{"compound": "monoclinic Dy5Se7", "space_group": "C2/m", "method": "r2SCAN+rVV10", "incompressibility [GPa]": 74}
{"compound": "rhombohedral Zr3O2", "space_group": "R-3c", "method": "PBEsol", "incompressibility [GPa]": 194}
{"compound": "orthorhombic Cu2FeO4", "space_group": "Imma", "method": "r2SCAN+U", "incompressibility [GPa]": 165}
{"compound": "tetragonal MnCo2Ga4", "space_group": "P4/mmm", "method": "r2SCAN", "incompressibility [GPa]": 110}
{"compound": "monoclinic V7Al45", "space_group": "C2/m", "method": "r2SCAN", "incompressibility [GPa]": 105}
{"compound": "orthorhombic CaPtZn2", "space_group": "Cmcm", "method": "r2SCAN", "incompressibility [GPa]": 58}
{"compound": "tetragonal Tl2HgSiSe4", "space_group": "I-42m", "method": "r2SCAN", "incompressibility [GPa]": 29}
{"compound": "hexagonal LuPt2B", "space_group": "P6_222", "method": "r2SCAN+rVV10", "incompressibility [GPa]": 189}